Calculated properties

r2SCAN run on Fe3GaAl [R-3m] finished: enthalpy of formation = -0.07 eV atom⁻¹